crystal; symmetry; case; method; result
TlBiP2S6; P2_1, monoclinic; (10-1) face; HSE06, with the vacuum from r²SCAN+rVV10; "ionisation energy by HSE06 6.28 eV; electron affinity by HSE06 at the most stable face 3.60 eV"
M-type LuTaO4; C2/c; (010) surface, against: SiC; HSE06, with the vacuum from r²SCAN; "ionisation energy by HSE06 8.79 eV; electron affinity by HSE06 3.05 eV"
LuInF6; R-3, rhombohedral; (01-12) face, against: GaAs; HSE06, with the vacuum from r²SCAN+rVV10; "ionisation energy by HSE06 10.56 eV; electron affinity by HSE06 2.69 eV"
NbOCl2F; Cmc2_1, orthorhombic; (100) face; HSE06, with the vacuum from r²SCAN+rVV10; "ionisation energy by HSE06 9.01 eV; electron affinity by HSE06 6.21 eV"
CdAl2Te4; I-42m, tetragonal; (103) face; HSE06, with the vacuum from r²SCAN; "ionisation energy by HSE06 6.05 eV; electron affinity by HSE06 3.93 eV"
LiBiCdCl6; P312; (0001) surface, against: GaAs; HSE06, with the vacuum from r²SCAN+rVV10; "ionisation energy by HSE06 8.51 eV; electron affinity by HSE06 4.63 eV"
ScZnPO; R-3m, rhombohedral; (10-14) face; HSE06, with the vacuum from r²SCAN; "ionisation energy by HSE06 4.86 eV; electron affinity by HSE06 3.42 eV"
hexagonal InGaO3; -; (10-10) face; HSE06, with the vacuum from r²SCAN+rVV10; "ionisation energy by HSE06 7.31 eV; electron affinity by HSE06 3.96 eV"